## hexagonal gallium mononitride, vacancy–Mg complex (V_N–Mg_Ga), charge +1, spin 1/2, about Cs symmetry, nucleus: Ga with 3 N at 1.89 to 1.90 Å, with the most spin, mean of 2 alike
PBEsol on HSE06 geometries results
remark: this charge is never the stable one
quadrupole coupling eQVzz/h of ⁶⁹Ga: 76.0 MHz
net spin on the atom (in its Voronoi cell): 0.164 electrons